First-principles data

1. Ba3Ga2Ge3 (space group Cmcm): r2SCAN imaginary part of the interband dielectric function at 3 eV 18, imaginary part of the interband dielectric function at 5 eV 6.0
2. orthorhombic Sc₂ZnIn₂ (space group Amm2): r2SCAN imaginary part of the interband dielectric function at 0.5 eV 30, imaginary part of the interband dielectric function at 0.75 eV 31, imaginary part of the interband dielectric function at 1 eV 27, imaginary part of the interband dielectric function at 1.25 eV 24, imaginary part of the interband dielectric function at 1.5 eV 19, imaginary part of the interband dielectric function at 2 eV 17
3. CaIrAl4 (space group Pmma): r2SCAN imaginary part of the interband dielectric function at 3 eV 19, imaginary part of the interband dielectric function at 5 eV 7.0
4. hexagonal Ti₄AuAlN₂ (space group P6̄m2): r2SCAN imaginary part of the interband dielectric function at 3 eV 13, imaginary part of the interband dielectric function at 5 eV 11
5. tetragonal RuPdPt₂ (space group P4/mmm): r2SCAN imaginary part of the interband dielectric function at 3 eV 14, imaginary part of the interband dielectric function at 5 eV 4.7
6. BaSr2Ag3 (space group P4/mmm): r2SCAN imaginary part of the interband dielectric function at 3 eV 7.3, imaginary part of the interband dielectric function at 5 eV 3.5
7. tetragonal Ba₂Pd₄Sn₃As (space group P4̄m2): r2SCAN imaginary part of the interband dielectric function at 3 eV 6.5, imaginary part of the interband dielectric function at 5 eV 6.5
8. tetragonal In₄GaBi (space group P4/mmm): r2SCAN imaginary part of the interband dielectric function at 3 eV 7.3, imaginary part of the interband dielectric function at 5 eV 1.5
9. hexagonal YRhBi (space group P6̄2m): r2SCAN imaginary part of the interband dielectric function at 0.5 eV 28, imaginary part of the interband dielectric function at 0.75 eV 35, imaginary part of the interband dielectric function at 1 eV 18, imaginary part of the interband dielectric function at 1.25 eV 20, imaginary part of the interband dielectric function at 1.5 eV 19, imaginary part of the interband dielectric function at 2 eV 13
10. La3Pt2Cu2Ge4 (space group Immm): r2SCAN imaginary part of the interband dielectric function at 0.5 eV 68, imaginary part of the interband dielectric function at 0.75 eV 36, imaginary part of the interband dielectric function at 1 eV 22, imaginary part of the interband dielectric function at 1.25 eV 19, imaginary part of the interband dielectric function at 1.5 eV 17, imaginary part of the interband dielectric function at 2 eV 12
11. orthorhombic CaAu₅Ga₂ (space group Immm): r2SCAN imaginary part of the interband dielectric function at 3 eV 6.0, imaginary part of the interband dielectric function at 5 eV 5.1
12. Sr2CoAuN (space group P4/mmm): r2SCAN imaginary part of the interband dielectric function at 0.5 eV 23, imaginary part of the interband dielectric function at 0.75 eV 15, imaginary part of the interband dielectric function at 1 eV 20, imaginary part of the interband dielectric function at 1.25 eV 13, imaginary part of the interband dielectric function at 1.5 eV 8.4, imaginary part of the interband dielectric function at 2 eV 8.2
13. beta′-MgAg: r2SCAN imaginary part of the interband dielectric function at 3 eV 3.6, imaginary part of the interband dielectric function at 5 eV 2.3
14. cubic SrCaAgSn (space group F4̄3m): r2SCAN imaginary part of the interband dielectric function at 0.5 eV 7.8, imaginary part of the interband dielectric function at 0.75 eV 34, imaginary part of the interband dielectric function at 1 eV 11, imaginary part of the interband dielectric function at 1.25 eV 11, imaginary part of the interband dielectric function at 1.5 eV 17, imaginary part of the interband dielectric function at 2 eV 15
15. tetragonal Y₅In₂As (space group I4/mcm): r2SCAN imaginary part of the interband dielectric function at 3 eV 11, imaginary part of the interband dielectric function at 5 eV 7.5
16. monoclinic Au₄AlGe (space group C2/c): r2SCAN imaginary part of the interband dielectric function at 0.5 eV 135, imaginary part of the interband dielectric function at 0.75 eV 87, imaginary part of the interband dielectric function at 1 eV 55, imaginary part of the interband dielectric function at 1.25 eV 39, imaginary part of the interband dielectric function at 1.5 eV 31, imaginary part of the interband dielectric function at 2 eV 20
17. rhombohedral Sc₄RhPd₂ (space group R3̄m): r2SCAN imaginary part of the interband dielectric function at 3 eV 8.1, imaginary part of the interband dielectric function at 5 eV 9.9
18. cubic CaPd₃O₄ (space group Pm3̄n): r2SCAN imaginary part of the interband dielectric function at 3 eV 9.1, imaginary part of the interband dielectric function at 5 eV 3.5
19. tetragonal La₂Y₂Si₂O (space group I4/mmm): r2SCAN imaginary part of the interband dielectric function at 3 eV 11, imaginary part of the interband dielectric function at 5 eV 7.2
20. rhombohedral La₃Y₂ (space group R3̄m): r2SCAN imaginary part of the interband dielectric function at 0.5 eV 52, imaginary part of the interband dielectric function at 0.75 eV 42, imaginary part of the interband dielectric function at 1 eV 38, imaginary part of the interband dielectric function at 1.25 eV 33, imaginary part of the interband dielectric function at 1.5 eV 32, imaginary part of the interband dielectric function at 2 eV 24
21. orthorhombic PdGe₄ (space group Ccce): r2SCAN imaginary part of the interband dielectric function at 3 eV 21, imaginary part of the interband dielectric function at 5 eV 7.3
22. monoclinic Ca₃Pt₂Si₄ (space group C2/m): r2SCAN imaginary part of the interband dielectric function at 3 eV 8.6, imaginary part of the interband dielectric function at 5 eV 6.4
23. tetragonal Pd₆ZnIn (space group P4/mmm): r2SCAN imaginary part of the interband dielectric function at 3 eV 9.5, imaginary part of the interband dielectric function at 5 eV 5.3
24. monoclinic Sr₂NiCu₆Zn (space group C2/m): r2SCAN imaginary part of the interband dielectric function at 0.5 eV 78, imaginary part of the interband dielectric function at 0.75 eV 41, imaginary part of the interband dielectric function at 1 eV 31, imaginary part of the interband dielectric function at 1.25 eV 26, imaginary part of the interband dielectric function at 1.5 eV 23, imaginary part of the interband dielectric function at 2 eV 15
25. tetragonal UFe₂Si₂ (space group I4/mmm): r2SCAN imaginary part of the interband dielectric function at 3 eV 12, imaginary part of the interband dielectric function at 5 eV 8.8
26. 1T-PdSe2 (space group P-3m1): r2SCAN+rVV10 imaginary part of the interband dielectric function at 0.5 eV 48, imaginary part of the interband dielectric function at 0.75 eV 55, imaginary part of the interband dielectric function at 1 eV 49, imaginary part of the interband dielectric function at 1.25 eV 41, imaginary part of the interband dielectric function at 1.5 eV 34, imaginary part of the interband dielectric function at 2 eV 31
27. Zr5Zn4Ga (space group P4/mmm): r2SCAN imaginary part of the interband dielectric function at 3 eV 16, imaginary part of the interband dielectric function at 5 eV 6.7
28. tetragonal Ca₂MgAuN (space group P4/mmm): r2SCAN imaginary part of the interband dielectric function at 0.5 eV 36, imaginary part of the interband dielectric function at 0.75 eV 30, imaginary part of the interband dielectric function at 1 eV 13, imaginary part of the interband dielectric function at 1.25 eV 6.1, imaginary part of the interband dielectric function at 1.5 eV 3.6, imaginary part of the interband dielectric function at 2 eV 2.2
29. orthorhombic Pt₅Zn₆ (space group Immm): r2SCAN imaginary part of the interband dielectric function at 3 eV 9.9, imaginary part of the interband dielectric function at 5 eV 6.6
30. monoclinic Ag₆Au₂Zn (space group C2/m): r2SCAN imaginary part of the interband dielectric function at 0.5 eV 87, imaginary part of the interband dielectric function at 0.75 eV 29, imaginary part of the interband dielectric function at 1 eV 20, imaginary part of the interband dielectric function at 1.25 eV 9.9, imaginary part of the interband dielectric function at 1.5 eV 5.9, imaginary part of the interband dielectric function at 2 eV 4.0
31. tetragonal AgPb₂Cl₆ (space group P4₂/mnm): r2SCAN+rVV10 imaginary part of the interband dielectric function at 3 eV 0.63, imaginary part of the interband dielectric function at 5 eV 4.3
32. monoclinic Pd₂In (space group C2/m): r2SCAN imaginary part of the interband dielectric function at 0.5 eV 35, imaginary part of the interband dielectric function at 0.75 eV 29, imaginary part of the interband dielectric function at 1 eV 27, imaginary part of the interband dielectric function at 1.25 eV 24, imaginary part of the interband dielectric function at 1.5 eV 22, imaginary part of the interband dielectric function at 2 eV 16